Calculated properties

Task: estimate the r2SCAN+D3(BJ) result for SnSSe (Pmc21).
Answer: formation energy -0.50 eV/atom

Task: estimate the AM05 result for SnSiP2 (I-42d) (remark: doubtful: it includes the strain energy of another functional's geometry).
Answer: formation energy 0.03 eV/atom

Q: What does WC give for MgCu2TiTe4 (I-42m)?
A: The formation energy is -0.24 eV/atom.

Q: What does SevenNet-l3i5 (machine-learned potential) give for ZrTaCoSi2 (I-4m2)?
A: The formation energy is -0.55 eV/atom.

Task: estimate the DFT (PBEsol) result for Ba2TiPbO6 (P4/mmm).
Answer: formation energy -2.45 eV/atom

Task: estimate the DFT (PBEsol) result for Sc3Au2Ga (P4/mmm).
Answer: formation energy -0.77 eV/atom

Task: estimate the SCAN result for Ni2Mo (P63/mmc) (remark: doubtful: it includes the strain energy of another functional's geometry).
Answer: formation energy 0.04 eV/atom

Task: estimate the hybrid DFT (HSE06) result for HfZr4Se5Te5 (P3m1) (remark: doubtful: it includes the strain energy of another functional's geometry).
Answer: formation energy -1.29 eV/atom